o-HfO₂ (space group Pca2₁), C replacing Hf (C(Hf)) / G₀W₀@r2SCAN + r2SCAN relaxation energies (remark: a charge may not be stable; the host's gap may be too narrow; not converged with the cell's size; not checked against measurements) / triple acceptor level (2-/3-) above E_v: 5.34 eV
single Rh impurity in OSG (SiCOH) with a CH3/Si ratio of 1, energetically preferred site of each cell, arithmetic mean over cells / HSE06 on r2SCAN geometries (remark: not checked against measurements; the glass is a bond-switching model) / double donor level (2+/+) above E_v: 0.92 eV / donor level (+/0) above E_v: 2.94 eV / acceptor level (0/-) above E_v: 5.07 eV
adatom of O on free-standing puckered monolayer GeS / dielectric-dependent range-separated hybrid r2SCAN (remark: the defect holds the carrier little better than the perfect sheet does; the same atoms are lower as another defect; an unsure charge correction; a charge is only barely stable; such values missed their lab check) / transition level (2+/0) above E_v: 0.14 eV / transition level (2+/0) below E_c: 3.32 eV / CTL (+2/0) w.r.t. vacuum: -6.00 eV
α-quartz O₂Si, K interstitial (Kᵢ), net magnetization 1 μB (q = 0), 0 μB (q = -1), metastable geometry for q = -1 / DD-r2SCAN (remark: one charge is never the lowest (negative U)) / acceptor level (0/-) above E_v: 9.11 eV / acceptor level (0/-) below E_c: 1.47 eV
N_Se in free-standing monolayer 2H-WSe₂ under 2% biaxial tensile strain / r2SCAN+rVV10 + SOC (remark: such values missed their lab check) / donor level (+/0) above E_v: -0.33 eV / donor level (+/0) below E_c: 1.50 eV / CTL (+1/0) w.r.t. vacuum: -5.50 eV / acceptor level (0/-) above E_v: 0.55 eV / acceptor level (0/-) below E_c: 0.62 eV / CTL (0/-1) w.r.t. vacuum: -4.62 eV
beta-N₄Si₃, Os replacing Si (Os(Si)), spin magnetic moments of 0 and 1 μB in charge states 0 and -1, respectively / r2SCAN meta-GGA (remark: this method missed its lab check) / acceptor level (0/-) above E_v: 2.90 eV / acceptor level (0/-) below E_c: 2.09 eV
alpha-Al₂O₃, C replacing Al (C(Al)) / r2SCAN with HSE06 band edges (remark: an unsure finite-size correction; the host's gap may be too narrow; this method missed its lab check) / transition level (4-/5-) above E_v: 6.86 eV / transition level (4-/5-) below E_c: 1.25 eV
α-AlF₃ (space group R3̄c), Cl interstitial (Clᵢ) / G₀W₀@r2SCAN + r2SCAN relaxation energies (remark: a lower state may be missing; an unsure finite-size correction; the carriers may be the host's own; a charge may not be stable; the host's gap may be too narrow; not converged with the cell's size; not checked against measurements) / double donor level (2+/+) above E_v: 2.71 eV
Re on Hf's site in free-standing monolayer 1T-HfSe2 / r2SCAN+rVV10 (remark: such values missed their lab check) / acceptor level (0/-) above E_v: 0.87 eV / acceptor level (0/-) below E_c: 0.08 eV / CTL (0/-1) w.r.t. vacuum: -5.03 eV / double acceptor level (-/2-) above E_v: 1.25 eV / double acceptor level (-/2-) below E_c: -0.30 eV / CTL (-1/-2) w.r.t. vacuum: -4.64 eV
zinc-blende GeSi (space group F4̄3m), Ni replacing Ge (Ni(Ge)) / G₀W₀@r2SCAN + r2SCAN relaxation energies (remark: less sure for a partly filled d or f shell; a charge may not be stable; not converged with the cell's size; not checked against measurements) / double acceptor level (-/2-) above E_v: 1.03 eV
titanium adatom on a single layer of GaS in vacuum, with no substrate / dielectric-dependent range-separated hybrid r2SCAN (remark: such values missed their lab check) / double donor level (2+/+) above E_v: 1.10 eV / double donor level (2+/+) below E_c: 3.20 eV / CTL (+2/+1) w.r.t. vacuum: -6.24 eV / donor level (+/0) above E_v: 2.27 eV / donor level (+/0) below E_c: 2.02 eV / CTL (+1/0) w.r.t. vacuum: -5.06 eV
wurtzite CdS (space group P63mc), Ge on Cd's site / G₀W₀@r2SCAN + r2SCAN+rVV10 relaxation energies (remark: a charge may not be stable; not converged with the cell's size; not checked against measurements) / double donor level (2+/+) above E_v: 1.70 eV / donor level (+/0) above E_v: 1.63 eV
3R-MoS₂, Ga replacing Mo (Ga(Mo)) / HSE06 hybrid DFT (remark: not checked against measurements) / acceptor level (0/-) above E_v: 0.29 eV / acceptor level (0/-) below E_c: 1.05 eV / double acceptor level (-/2-) above E_v: 0.75 eV / double acceptor level (-/2-) below E_c: 0.59 eV
zinc-blende InP, Ta replacing In (Ta(In)) / r2SCAN+rVV10 with HSE06 band edges (remark: spin-orbit coupling matters here, and is left out; less sure for a partly filled d or f shell) / double donor level (2+/+) above E_v: 0.57 eV / double donor level (2+/+) below E_c: 0.84 eV / donor level (+/0) above E_v: 0.92 eV / donor level (+/0) below E_c: 0.50 eV
c-BN, Cl interstitial (Clᵢ) / HSE06 hybrid DFT (remark: a lower state may be missing; not converged with the cell's size; the host's gap may be too narrow; this method missed its lab check) / acceptor level (0/-) above E_v: 4.39 eV / acceptor level (0/-) below E_c: 1.40 eV
wurtzite BeO, Mo interstitial (Moᵢ) / HSE06 hybrid DFT (remark: a lower state may be missing; less sure for a partly filled d or f shell; an unsure finite-size correction; the carriers may be the host's own; a charge may not be stable; the host's gap may be too narrow; the guest may have taken a host atom's site; this method missed its lab check) / transition level (5+/4+) above E_v: 0.48 eV / transition level (5+/4+) below E_c: 9.09 eV
diamond-cubic Ge, substitutional H impurity (H(Ge)) / DD-RSH-CAM (remark: an unsure finite-size correction; spin-orbit coupling matters here, and is left out; may be too deep; a charge may not be stable; this method missed its lab check) / double acceptor level (-/2-) above E_v: 0.37 eV / double acceptor level (-/2-) below E_c: 0.34 eV
3C-CSi (space group F4̄3m), Rh replacing Si (Rh(Si)), lowest formation energy configuration for each q / r2SCAN meta-GGA (remark: not checked against measurements) / donor level (+/0) above E_v: 1.38 eV / pressure dependence of the (+1/0) level above E_V, d(E_T − E_V)/dP: 4 meV/GPa / pressure coefficient of the (+1/0) transition level relative to the conduction band, as depth below the CBM: -7 meV/GPa
free-standing InSe monolayer with Cd at the In site / HSE06 hybrid DFT (remark: such values missed their lab check) / donor level (+/0) above E_v: 0.67 eV / donor level (+/0) below E_c: 1.60 eV / CTL (+1/0) w.r.t. vacuum: -5.77 eV / acceptor level (0/-) above E_v: 1.00 eV / acceptor level (0/-) below E_c: 1.27 eV / CTL (0/-1) w.r.t. vacuum: -5.44 eV
Te-site Pt in free-standing 2H-MoTe₂ single layer / r2SCAN+rVV10 (remark: such values missed their lab check) / double acceptor level (-/2-) above E_v: 1.70 eV / double acceptor level (-/2-) below E_c: -0.53 eV / CTL (-1/-2) w.r.t. vacuum: -3.38 eV
calcium fluoride CaF₂ (space group Fm3̄m), B replacing Ca (B(Ca)) / G₀W₀@r2SCAN + r2SCAN relaxation energies (remark: the host's gap may be too narrow; not converged with the cell's size; not checked against measurements) / double acceptor level (-/2-) above E_v: 10.06 eV
wurtzite GaN (space group P63mc), Si on N's site, net spin 1 μB at charge +2 and 2 μB at charge +1, in a metastable form at charge +2 / DD-r2SCAN (remark: one charge is never the lowest (negative U); the same atoms are lower as another defect) / double donor level (2+/+) above E_v: 0.66 eV / double donor level (2+/+) below E_c: 3.03 eV; vs experiment: GaN (P63mc): defect level below the conduction band 29 meV (for Si, donor, from zero-field 1s-2p transition energy taken as 3/4 of binding energy, magneto-optical 1s-2p+ absorption)
sinoite (N₂OSi₂), As replacing Si (As(Si)) / G₀W₀@r2SCAN + r2SCAN relaxation energies (remark: the host's gap may be too narrow; not converged with the cell's size; not checked against measurements) / transition level (+/-) above E_v: 4.23 eV
hafnium zirconium oxide HfZrO₄ (space group P1̄), Y replacing Zr (Y(Zr)), ordered phase of the alloy / DD-RSH-CAM (remark: this method missed its lab check) / transition level (+/-) above E_v: 1.57 eV / transition level (+/-) below E_c: 4.94 eV